Simulation summary

Mn_W point defect in suspended monolayer 2H-WSe2 by rev-vdW-DF2 → stable charge state at midgap Fermi level 0.00 e
gold adatom defect on an unsupported 2H-WS2 monolayer with 4% in-plane biaxial tensile strain by rev-vdW-DF2 → stable charge state at midgap Fermi level 0.00 e
N_S in free-standing monolayer 2H-MoS2 under 2% biaxial compressive strain by rev-vdW-DF2 → stable charge state at midgap Fermi level -1 e
Nb on Mo's site in free-standing monolayer 2H-MoSe2 by rev-vdW-DF2 → stable charge state at midgap Fermi level -1 e